Computed values

Formula & Symmetry & experiment & Theory & Result \\
\hline
Pb2ZrTiO6 (PZT 50/50) & R3 & - & HSE06 hybrid DFT & calculated direct gap E_g^dir 3.93 eV \\
BeSn(BO3)F & P3 & - & r2SCAN+rVV10 & calculated direct gap E_g^dir 4.03 eV \\
ZnCdHg2Se4 & I-4 & - & HSE06 hybrid DFT & calculated direct gap E_g^dir 0.83 eV \\
ThNCl & P4/nmm & - & r2SCAN meta-GGA & calculated direct gap E_g^dir 3.17 eV \\
SbBO4 & I4_1/amd & - & HSE06 hybrid DFT & calculated direct gap E_g^dir 3.57 eV \\
LaSb5O12 & R-3m & - & HSE06 hybrid DFT & calculated direct gap E_g^dir 4.95 eV \\
Hg2Ge2O5 & C2 & - & HSE06 hybrid DFT & calculated direct gap E_g^dir 3.97 eV \\
RaSeCl6 & R-3m & - & r2SCAN+rVV10 & calculated direct gap E_g^dir 2.40 eV \\
TaSnCuS5 & P2_1/m & - & HSE06 hybrid DFT & calculated direct gap E_g^dir 1.01 eV \\
ThPoO4 & P4/mmm & - & HSE06 hybrid DFT & calculated direct gap E_g^dir 3.25 eV \\
H2O2 (hydrogen peroxide) & P4_12_12 & density 1.71 g/cm³ (solid) & HSE06 hybrid DFT & calculated direct gap E_g^dir 7.32 eV; mass per unit volume 1.60 g/cm³; E_hull (compound itself excluded from the hull) 289 meV atom⁻¹ \\
NaMgAs & P4/nmm & - & HSE06 hybrid DFT & calculated direct gap E_g^dir 1.78 eV \\
Ti2YO5F & Pmc2_1 & - & HSE06 hybrid DFT & calculated direct gap E_g^dir 4.68 eV \\
ZnYCsTe3 & Cmcm & density 5.229 g/cm³ (orthorhombic, 153 K, X-ray density) & HSE06 hybrid DFT & calculated direct gap E_g^dir 2.20 eV; mass per unit volume 4.99 g/cm³; E_hull (compound itself excluded from the hull) -21 meV atom⁻¹ \\
Y2O2(CN2) (yttrium oxycyanamide) & P6_3/mmc & - & HSE06 hybrid DFT & calculated direct gap E_g^dir 5.19 eV \\
BeCa2N2 & I4/mmm & - & HSE06 hybrid DFT & calculated direct gap E_g^dir 2.09 eV; mass per unit volume 2.69 g/cm³; E_hull (compound itself excluded from the hull) -21 meV atom⁻¹ \\